First-principles data

GGA-PBEsol gives SiC (P42/mnm) (under biaxial strain of +0.8% in the (001) plane) an energy relative to the unstrained cell of 1.839 meV/atom and a mean in-plane stress, positive in tension of 3.631 GPa.

HISS gives Pd3V (Pm-3m) (ε_[111] = +0.75%, uniaxial) (remark: not the ground state; doubtful) an energy relative to the unstrained cell of 0.542 meV/atom and a uniaxial stress, positive in tension of 1.492 GPa.

MACE-MPA-0 (machine-learned potential) gives HfFe4Si3 (P4/mmm) (under biaxial strain of -1% in the (001) plane) an energy relative to the unstrained cell of 2.854 meV/atom and a mean in-plane stress, positive in tension of -3.953 GPa.

BEEF-vdW predicts that ordered SrSe0.8Te0.2 (Immm) (+3.6% strain along the [001] axis, no transverse cell relaxation) has an energy relative to the unstrained cell of 8.455 meV/atom and a uniaxial stress, positive in tension of 2.250 GPa.

AM05 predicts that WNa3O3F3 (R3) (ε_[0001] = -1.2%, uniaxial) has an energy relative to the unstrained cell of 0.323 meV/atom and a uniaxial stress, positive in tension of -0.623 GPa.

SevenNet-l3i5 (machine-learned potential) gives Al2ZnSe4 (P-42m) (ε_[110] = -0.75%, uniaxial) an energy relative to the unstrained cell of 0.310 meV/atom and a uniaxial stress, positive in tension of -0.537 GPa.

EAM (force field) predicts that purple plague (Al2Au) (Fm-3m) (under biaxial strain of -1.5% in the (111) plane) has an energy relative to the unstrained cell of -6.650 meV/atom and a mean in-plane stress, positive in tension of 2.470 GPa.

HSE gives Cu2Hf (P6/mmm) ((0001) plane strained biaxially by +2.25%, remaining dimensions unchanged) (remark: doubtful) an energy relative to the unstrained cell of 15.10 meV/atom.

GGA-PBEsol predicts that ordered Sn0.1Ge0.3Si0.6 (Imm2) (under biaxial strain of -3% in the (100) plane) has an energy relative to the unstrained cell of 19.44 meV/atom and a mean in-plane stress, positive in tension of -4.595 GPa.

vdW-DF-cx gives Mg3BN3 (P4/mmm) (under biaxial strain of +3% in the (001) plane) an energy relative to the unstrained cell of 15.03 meV/atom and a mean in-plane stress, positive in tension of 7.088 GPa.

PET-OMat-S+D3(BJ) (machine-learned potential) predicts that ordered Hf0.5Ti0.5O2 (I41md) (+3.6% strain along the [001] axis, no transverse cell relaxation) has an energy relative to the unstrained cell of 20.74 meV/atom and a uniaxial stress, positive in tension of 15.34 GPa.

PET-OMat-S (machine-learned potential) predicts that WCaBa2O6 (C2/m) (ε_[001] = +2%, uniaxial) has an energy relative to the unstrained cell of 2.702 meV/atom and a uniaxial stress, positive in tension of 2.821 GPa.

r²SCAN predicts that YKS2 (R-3m) ((11-20) plane strained biaxially by +2%, remaining dimensions unchanged) has an energy relative to the unstrained cell of 6.884 meV/atom and a mean in-plane stress, positive in tension of 2.036 GPa.

LDA predicts that ordered Sc0.5In0.25Al0.25N (Cmmm) (under biaxial strain of -1% in the (100) plane) has an energy relative to the unstrained cell of 3.305 meV/atom and a mean in-plane stress, positive in tension of -5.079 GPa.

GGA-PBEsol gives In6WO12 (R-3) (-3.6% uniaxial strain along [0001]) an energy relative to the unstrained cell of 10.53 meV/atom and a uniaxial stress, positive in tension of -7.708 GPa.

GFN1-xTB (tight binding) gives open-framework Si (Si24) (Cmcm) (ε_[010] = -0.8%, uniaxial) an energy relative to the unstrained cell of 0.602 meV/atom and a uniaxial stress, positive in tension of -1.016 GPa.